Crystal  Space group  Functional  Remark  Mixing energy relative to ZrTiO<sub>4</sub> and ZrSiO<sub>4</sub> in the Pmn21 structure [meV atom⁻¹]
monoclinic Zr<sub>2</sub>TiSiO<sub>8</sub>  Pm, no. 6  SevenNet-0 (machine-learned potential)  doubtful: the cell and its end members may not have kept one structure  -3.165